Calculated properties

## Pr₂ZnTiO₆ (space group Fm-3m)
PBEsol+U results
calculated bandgap energy: 0.0 eV